Simulation summary

Q: What does SevenNet-0 (machine-learned potential) give for Ba₂O₅I in No. 5 (using the Sr₂O₅I cell parameters) (remark: without LO-TO splitting)?
A: The highest phonon wavenumber at q = 0 (without LO–TO splitting) is 642 1/cm.

Task: estimate the r²SCAN result for Y2Sc3In2N7 in R3m (-4.5% biaxial strain in the (0001) plane, other dimensions held) (remark: without LO-TO splitting).
Answer: highest phonon wavenumber at q = 0 (without LO–TO splitting) 695 1/cm

Q: What does PBEsol give for MnAlGe in No. 107 (using the MnAlSi cell parameters) (remark: without LO-TO splitting)?
A: The highest phonon wavenumber at q = 0 (without LO–TO splitting) is 434 1/cm.

Q: What does r²SCAN give for CdGaAsTe in No. 160 (remark: without LO-TO splitting)?
A: The highest phonon wavenumber at q = 0 (without LO–TO splitting) is 221 1/cm.